First-principles data

According to r2SCAN50, neutral Ca_Zr in orthorhombic CaZrF6 (Cmme, no. 67) (32-atom cell) has a net spin moment of the cell of 2 μB.

According to r2SCAN, Hf_Lu in cubic NaLuRuH6 (F-43m, no. 216) (1 in 4) (remark: doubtful: the moment doesn't fit the electron count, so bands are partly filled on this k-mesh) has a net spin moment of the cell of 0.555 μB and a largest spin moment on one atom of 0.082 μB.

According to r2SCAN, Se_I (site 3 of 4) in monoclinic Cs2HgI4 (P2_1, no. 4) (1 in 16) has a net spin moment of the cell of 1 μB and a largest spin moment on one atom of 0.521 μB.

At the rVV10 level, Cu substituting for Hg in HgO (P3221) (1 in 12) shows a net spin moment of the cell of 1 μB and a largest spin moment on one atom of 0.529 μB.

At the PBEsol level, Cl_O (site 4 of 6) in monoclinic TaNbO5 (P2/m, no. 10) (1 in 20) shows a net spin moment of the cell of 1 μB and a largest spin moment on one atom of 0.216 μB.

At the PBEsol level, O_N (next to 4 Ga) in rhombohedral ordered In0.5Ga1.5NAs (R3m, no. 160) (25% O) (remark: doubtful) shows a net spin moment of the cell of 0.160 μB and a largest spin moment on one atom of 0.041 μB.

At the PBEsol level, neutral V_Cs in monoclinic CsTlIn2I4 (P2/m, no. 10) (32-atom cell) shows a net spin moment of the cell of 1 μB and a largest spin moment on one atom of 0.325 μB.

At the r2SCAN level, neutral Cu_i in rhombohedral GdTlS2 (R-3m, no. 166) (28-atom cell) (remark: doubtful) shows a net spin moment of the cell of 49.78 μB and a largest spin moment on one atom of 7.040 μB.